Computed values

crystal, case, functional, remark, frozen-atom removal energy (to take neutral HfCl3 far away with every atom frozen) [eV]
chlorinated m-HfO2(-111) with 2.3 on-top Cl and 6.9 bridge-site Cl per nm², "recoil ejection of HfCl3 from the surface, HfCl3 incl. shared ligands, outward surface-normal kick, 4 Hf-O, 5 Cl-Hf surface bonds, Hf 2.16 Å below the top atom, 1.31 nm² cell, 0 K", DFT-r2SCAN, not checked against measurements, 15.31